Simulation summary

r²SCAN on r²SCAN+rVV10 geometries run on bare α-Al2O3 (0001) substrate, surface Al atom (bonded to 3 O, and to C of the adsorbate; 0.5 Å above the adsorbate-free surface's top heavy atom; one of 2 alike) beside reacted InMe3 (split into CH3In (on O) and 2 × CH3 (on Al)), at a coverage of 0.73/nm² (remark: other products may be lower) finished: Bader charge on Al in the ground state = 2.44 e, Q_Bader of Al (final state, incl. core-hole charge) = 2.81 e